1. InSnS2Cl in Pnma: HSE06 calculated electronic band gap 2.50 eV